{"compound": "ordered HgS0.75Te0.25", "space_group": "I-42m, no. 121", "system": "-1.2% biaxial strain in the (001) plane", "method": "DFT-PBE", "energy difference ΔE with respect to the unstrained lattice [meV/atom]": 0.889, "average in-plane stress (σ_xx + σ_yy)/2 (tensile > 0) [GPa]": -0.424}
{"compound": "PdNiGeSi", "space_group": "Pm, no. 6", "system": "+2.4% uniaxial strain along [100], other dimensions held", "method": "DFT (r2SCAN)", "remark": "doubtful: the k-mesh, or the interpolation on it, may be too coarse", "energy difference ΔE with respect to the unstrained lattice [meV/atom]": 5.463, "stress along the uniaxial loading direction (positive for tension) [GPa]": 4.608}